r2SCAN predicts that Rb substituting for Sr in SrTiVO5 [C2/c] (1 in 4) has a net spin magnetic moment per cell of 3 μB.
PBEsol predicts that neutral Scᵢ in Sc₂Ga₂GeO₈ [C2/m] (calculated in a cell of 26 atoms) (remark: doubtful) has a net spin magnetic moment per cell of 0.500 μB and a largest local spin magnetic moment μ_spin of 0.061 μB.
vdW-DF2 gives Y_Ti (13-fold site) in Ti₂Fe₃As₂ [R3m] (25% Y doping) (remark: doubtful: the moment doesn't fit the electron count, so bands are partly filled on this k-mesh) a net spin magnetic moment per cell of 3.737 μB and a largest local spin magnetic moment μ_spin of 1.986 μB.
r2SCAN+D3(BJ) predicts that Bi_Si in Ba₂CuSi₂O₇ [P4̄2₁m] (1/8 substitution) has a net spin magnetic moment per cell of 5 μB and a largest local spin magnetic moment μ_spin of 0.709 μB.
PBEsol gives H_O in cubic double perovskite strontium aluminum tantalate (1/24 substitution) (remark: doubtful) a net spin magnetic moment per cell of 0.334 μB and a largest local spin magnetic moment μ_spin of 0.180 μB.
r2SCAN gives S_Br in CsGeBiBr₆ [P312] (1/18 substitution) a net spin magnetic moment per cell of 0.999 μB and a largest local spin magnetic moment μ_spin of 0.268 μB.
vdW-DF-cx gives Rb_Ba (6-fold site) in Ba₂TiO₄ (barium orthotitanate) [P2₁/c] (1/8 substitution) a net spin magnetic moment per cell of 1 μB and a largest local spin magnetic moment μ_spin of 0.394 μB.
r2SCAN+D3(BJ) gives neutral Va_Sc in ScHfTaO₆ [P4₂nm] (calculated in a cell of 36 atoms) a net spin magnetic moment per cell of 2.908 μB and a largest local spin magnetic moment μ_spin of 0.539 μB.